First-principles data

compound & space group & system & theory & result \\
\hline
Bi2K2RbCs3 & P3m1, #156 & - & B3LYP & calculated largest Eg near the Fermi energy 0.874 eV; calculated E_gap (HOMO-LUMO) 0.874 eV \\
Al2Ni2PtRu & P4mm, #99 & (110)-oriented surface, 5.9 Å thick film & DFT-r2SCAN & specific surface energy 2.0 J m⁻² \\